DFT results

* amorphous Ta2O5 with 4.7 OH per nm², etch step *Ta + *OH + HBr(g) → *Ta-Br + H2O(g) (HBr turning OH into H2O), at a site with one Ta that starts bonded to O at 1.86, O at 1.90, O at 1.93, O at 1.97, O at 2.16 and O at 2.17 Å, 1.27 nm² cell: HSE06-D3(BJ)//r2SCAN+rVV10 (remark: not checked against measurements; one patch of a glass that a learned potential made; the surface is metastable, as it has a lower form) E_ads of the reactant (negative if bound) -0.52 eV, E_rxn (non-interacting products minus non-interacting reactants) -0.45 eV, ΔEr for the most favorable site identified (isolated reactants → isolated products) -0.68 eV, adsorbed product complex energy with respect to the isolated reactants -0.60 eV
* wurtzite gallium nitride (P63mc, No. 186), Si_Ga–Li_Ga center, charge -1, atom: N with 1 Si at 1.72 Å, 2 Ga at 1.93 Å and 1 Li at 2.13 Å, 1.7 Å from the defect: r2SCAN meta-GGA N Bader charge q (ground state) -1.93 e, change in N Bader charge relative to the perfect crystal -0.32 e
* insertion channel of the gas-phase SiHCl + In(CH3)3 reaction leading to In(SiHClCH3)(CH3)2: collision theory for hard spheres 5 Å across (remark: not checked against measurements; no saddle was found, and the real rate may be far lower; may be far slower at low pressure) common logarithm of an upper bound on the second-order rate coefficient in cm³ molecule⁻¹ s⁻¹ at 100 °C in the infinite-pressure limit -9.5, common logarithm of an upper bound on the second-order rate coefficient in cm³ molecule⁻¹ s⁻¹ at 200 °C in the infinite-pressure limit -9.4, common logarithm of an upper bound on the second-order rate coefficient in cm³ molecule⁻¹ s⁻¹ at 300 °C in the infinite-pressure limit -9.4, common logarithm of an upper bound on the second-order rate coefficient in cm³ molecule⁻¹ s⁻¹ at 400 °C in the infinite-pressure limit -9.4
* sapphire (alumina), Ge_Al–Ca_Al center, ground-state structure at each charge state q: HSE06 hybrid DFT (remark: the supercell may bias an open shell's anisotropy; not checked against measurements) change in defect formation energy at -1.5% volumetric strain under hydrostatic deformation, charge state +1, Fermi level at the VBM 332 meV, change in defect formation energy at +1.5% volumetric strain under hydrostatic deformation, charge state +1, Fermi level at the VBM -326 meV, strain-induced shift in formation energy under -2% in-plane biaxial strain on (001), q = +1, EF = E_VBM 833 meV, strain-induced shift in formation energy under +2% in-plane biaxial strain on (001), q = +1, EF = E_VBM -600 meV, strain-induced shift in formation energy for the lowest-energy defect orientation, uniaxial stress along [100], -1% strain, q = +1, EF = E_VBM 124 meV, strain-induced shift in formation energy for the lowest-energy defect orientation, uniaxial stress along [100], +1% strain, q = +1, EF = E_VBM -138 meV
* amorphous InGaZnO4 with 2 Br substituted for each O at 3.4 per nm², from the bare surface, recoil ejection of InBr from the surface, single-trajectory MD, 8.879 eV recoil of the whole InBr group along the outward surface normal, 3 In-O and 2 In-Br bonds to the surface, In 1.86 Å below the highest atom, 1.16 nm² cell, 0 K, departing fragment including ligands taken along by the kicked atoms and excluding any that broke off: r2SCAN molecular dynamics (remark: a learned potential made the glass) force pulling the departing fragment back at t = 20.04 fs 3.17 eV/Å, force pulling the departing fragment back at t = 38.04 fs 3.40 eV/Å, force pulling the departing fragment back at t = 59.04 fs 3.09 eV/Å, force pulling the departing fragment back at t = 86.04 fs 2.32 eV/Å, force pulling the departing fragment back at t = 116.04 fs 1.68 eV/Å, force pulling the departing fragment back at t = 152.04 fs 1.06 eV/Å
* amorphous In-Zn oxide (In:Zn = 1:2), Zn atom (neighbours O at 1.98, 2.00 and 2.02 Å; H at 1.62 Å; nearest metal Zn at 2.80 Å; 1.62 Å from the defect) at an O vacancy holding two H (charge 0; as two H on metals; the missing O was bonded to 1 In and 3 Zn; nearest metals Zn at 1.8 Å, In at 1.8 Å, Zn at 2.2 Å, Zn at 2.7 Å and In at 3.2 Å): r2SCAN ΔSCF (remark: not checked against measurements; a learned potential made the glass) Zn 2p core-level binding energy shift relative to the Zn average in the defect-free film 0.14 eV
* amorphous 5:1:6 indium-gallium-zinc oxide, Zn atom (bonded to 4 O; 2.97 Å from the defect) at an O vacancy (charge +2; the missing O was bonded to 1 In and 2 Zn; nearest metals In at 2.2 Å, Zn at 2.7 Å, Zn at 2.8 Å, Zn at 2.8 Å and Zn at 3.0 Å): LAK on r2SCAN geometries (remark: such values missed their lab check; a learned potential made the glass; includes a lasting rearrangement of the glass) zinc-67 quadrupolar coupling C_Q 21.4 MHz
* initially clean diamond(100)-(2×1) with symmetric dimers after adsorption of 11.9 Cl atoms per nm², A = 1.01 nm² per surface cell: r2SCAN+rVV10 (remark: r2SCAN+rVV10's magnetism here may be an artefact; this method missed its lab check on level shifts) vacuum level offset between the modified and unmodified surfaces (modified minus unmodified), referenced to the bulk-like region of the slab 0.01 eV
* AbbA BccB-stacked GaSe-type In2SeTe bilayer, upper layer Te-In-In-Se and lower layer Se-In-In-Te from the bottom, stacking order: bottom → top, anions: uppercase: r2SCAN+rVV10 (remark: not checked against measurements) valence band maximum with respect to the top-side vacuum level, at 0.19 of the Γ→K distance -5.774 eV, fraction of the VBM state localized on layer 1 from the bottom 48 %, fraction of the VBM state localized on layer 2 from the bottom 52 %, E_CBM at Γ w.r.t. the vacuum above the top surface -4.488 eV, share of the CBM partial charge density in layer 1 from the bottom 52 %, share of the CBM partial charge density in layer 2 from the bottom 48 %
* Mg_4 cluster on 1L-MoTe2, putative global minimum, unreacted with the surface: rev-vdW-DF2 (remark: the same calculation in r2SCAN+rVV10 missed its lab check; the program warned about an electronic state) E_(N−1) + E1 − EN (adsorbed clusters and isolated adatom) 0.33 eV
* an N vacancy near the interface of Si3N4 on the polar faces of Al0.25Ga0.75N, 3.9 Å into the Al0.25Ga0.75N from interface 1, the metal face, (0001), of Al0.25Ga0.75N against Si3N4, at a site bonded to 4 Ga: TASK (remark: one site in one model; the same calculation in HSE06 missed its lab check) trap energy ET − EV for the +3/+1 transition, with respect to the Al0.25Ga0.75N valence band 0.11 eV, trap energy ET − EV for the +1/0 transition, with respect to the Al0.25Ga0.75N valence band 2.58 eV, trap energy ET − EV for the 0/-1 transition, with respect to the Al0.25Ga0.75N valence band 2.87 eV
* amorphous 2:3:1 indium-gallium-zinc oxide, O atom (bonded to 2 In and 2 Ga; 3.07 Å from the defect) at interstitial H (charge +1; as a hydroxyl; nearest metals Ga at 2.5 Å, In at 2.6 Å, Ga at 2.7 Å, In at 2.9 Å and Ga at 2.9 Å): r2SCAN meta-GGA (remark: not checked against measurements; a learned potential made the glass; without the cell's charged background, about 0.2 eV higher per unit of positive charge; with the core hole its sign may differ) initial-state ΔBE(O 1s) vs. the O mean in the defect-free film 0.16 eV, ΔEB(O 1s, initial state) with respect to the same site in the defect-free cell 0.13 eV
* hydrogen transfer to the surface (SiH3N(CH3)2* → SiH2N(CH3)2* + H*) on Si-terminated C54-TiSi2(111) with an initial I adatom density of 5.9 nm⁻², lateral cell area: 1.36 nm²: rev-vdW-DF2 (remark: this method missed its lab check on clean surfaces' barriers; the layer has a lower arrangement that the search missed; the saddle has no imaginary mode on a rigid slab; the surface itself rearranges; it binds differently on the clean surface) change in transition-state energy from the clean surface, with both energies relative to the gas 1.25 eV
* 1L MoS2 covered by amorphous HfO2, O atom (bonded to 1 H at 0.96 Å and 2 Hf at 2.10 to 2.16 Å; bonded to the added H; 1.1 Å into the amorphous HfO2 from the interface) at Cl on S's site with added H (charge 0; spin moment 2 μB; 0.5 Å into the monolayer MoS2 from the interface) in a stack: r2SCAN ΔSCF on HSE06+D3(BJ) geometries (remark: atoms' shifts narrowly missed their lab check; one small model of the interface; the mean of any spin-split line) ΔEB(O 1s) relative to the same atom in the defect-free system 2.65 eV
* dried amorphous SiO2 surface with strained, exposed Si and a free OH density of 1.4 nm⁻², C atom (bonded to H, 2 C and Hf; one of 10 alike) of intact adsorbed HfCp2Me2, adsorption density 0.69 nm⁻²: PBEsol ΔSCF on r2SCAN+rVV10 geometries (remark: its lab check passed, but had no case like this; one small patch, and a learned potential made the glass; the surface is metastable, as it has a lower form; partly dissociated, with a bond stretched by over 18%; at best metastable, as a reacted form is lower) C 1s core-level binding energy (CLBE, from the surface's pre-adsorption vacuum level, aligned to one measured peak) 291.50 eV
* baddeleyite-type hafnium oxide, V_O–Y_Hf center, defect charge -1, O site with CN = 3, host d(O–Hf) = 2.04–2.14 Å: r2SCAN meta-GGA (remark: the vacancy's electrons may be shared out unevenly) net Bader charge of one oxygen atom located 4.0 Å from the centre of the defect -1.36 e